## Cd4SSeTe2 in R3m
HSE results
ΔEf: -0.65 eV per atom

## CSi11 in P3m1
PET-MAD-S 1.6 (machine-learned potential) results
ΔEf: 0.18 eV per atom

## stannite Cu2CdSiTe4
vdW-DF-C09 results
ΔEf: 0.01 eV per atom

## BaLa2HfO6 in R3
OFR2 results
ΔEf: -3.42 eV per atom

## YZnSbO in R-3m
r²SCAN results
ΔEf: -1.80 eV per atom

## LaAuAlSi2 in I4mm
rVV10 results
ΔEf: -0.46 eV per atom

## LaGaSe2 in R-3m
GGA-PBEsol results
ΔEf: -1.25 eV per atom

## BaTiN2 in P4/nmm
LDA results
ΔEf: -1.58 eV per atom

## Ni3In2Au in P6/mmm
r²SCAN results
ΔEf: -0.04 eV per atom

## Ca3SSe2 in Immm
r²SCAN results
ΔEf: -2.36 eV per atom

## Ti2PdAu in Fm-3m
GGA-PBEsol results
ΔEf: -0.40 eV per atom

## AuAlTe2 in I-42d
rSCAN results
remark: doubtful: it includes the strain energy of another functional's geometry
ΔEf: -0.37 eV per atom